First-principles data

r²SCAN+rVV10//rev-vdW-DF2 predicts that the elementary step C2* → 2C* on the (211) facet of Rh (remark: not checked against measurements; the slab's lower magnetic state isn't used) has a reaction energy E_rxn, non-interacting separate adsorbates of -0.72 eV.
r²SCAN-D4//ωB97X-D3(BJ) gives ion-pair production in the gas phase (e + TeO2Cl → TeO2⁺ + Cl⁻ + e) (remark: not checked against measurements) a 0 K thermochemical limit for the reaction of 8.48 eV.